First-principles data

At the PBE level, KBiO₃ in R-3 shows a calculated direct band gap of 1.37 eV.
According to r²SCAN+rVV10, FeCrO₃ in R-3 has a mass per unit volume of 5.30 g cm⁻³, an energy above the convex hull of competing phases of 11 meV per atom and an E_coh of 5.54 eV/atom. Experimentally, FeCrO3 (R-3c) has a density of 5 g/cm³.